Simulation summary

Calculations on a Zn atom (bonded to 4 O; 3.76 Å from the defect) at interstitial H (charge +1; as a hydroxyl; nearest metals Ga at 2.4 Å, In at 2.7 Å, Ga at 2.8 Å, Zn at 2.9 Å and In at 3.5 Å) in amorphous InGaZnO4 with a low mass density of 5.53 g cm⁻³ with HSE06 on r2SCAN geometries (remark: such values missed their lab check; a learned potential made the glass) yield an electric quadrupole interaction constant C_Q(⁶⁷Zn) of -25.6 MHz. Calculations on P42/nmc-phase Hf0.5Zr0.5O2 with 3.12% La and 3.12% Sc cation substitution, compensated by vacancies on 1.56% of the O sites (cell and ions relaxed to zero stress, single Hf15Zr15LaScO63 SQS cell) with r2SCAN meta-GGA (remark: the same calculation in r2SCAN+rVV10 missed its lab check; the tetragonal cell is distorted, and is tetragonal only on average) yield an E − E_Pca2_1 of 26.0 meV per formula unit.